Simulation summary

crystal; case; theory; Wiberg bond order (WBO) of the silicon–carbon bond to the leaving group; IAO atomic charge at the Si centre [e]; charge of the departing C atom in the intrinsic atomic orbital basis [e]; forming-bond Si–O Wiberg index
first transition state in the aqueous cleavage of the Si-C bond of SiF3-CH3 (a cluster model of a low-k organosilicate) by OH⁻; "1 further explicit water, etchant at 1 mol/L, associative path; at this point: Si-O forms and H transfer"; ωB97M-V/SMD//B3LYP-D4; 0.85; 2.01; -0.96; 0.06